crystal	symmetry	case	theory	γ_surf [J m⁻²]
Nb2W8Mo	C2/m	(001) surface, 6.8 Å film	r2SCAN	3.76
TiRhPtZn	I-4m2	(100) surface, 4.0 Å film	PBEsol	2.27